{"formula": "CuAgCl2", "sg": "P4/mmm", "xc": "PBEsol", "elastic tensor component C44 [GPa]": 5.92, "Voigt-Reuss-Hill Poisson ratio ν_VRH": 0.439, "polycrystalline P-wave velocity [km/s]": 3.671, "transverse wave speed c_T in a polycrystalline solid [km/s]": 1.210, "Debye temperature from elastic wave velocities [K]": 155.8}
{"formula": "SrPbTiSnO6", "sg": "R3m, rhombohedral", "case": "+1.5% uniaxial strain along [0001]", "xc": "PBE", "atomic volume [Å³ per atom]": 13}
{"formula": "Ta2VP3", "sg": "P-6, hexagonal", "xc": "PET-OMat-S (machine-learned potential)", "compression modulus [GPa]": 142}
{"formula": "ordered Hf0.5Zr0.5O2", "sg": "Pc, monoclinic", "case": "+1% biaxial strain in the (100) plane", "xc": "HSE06@PBE", "computed lowest direct band-gap energy E_dir [eV]": 5.826}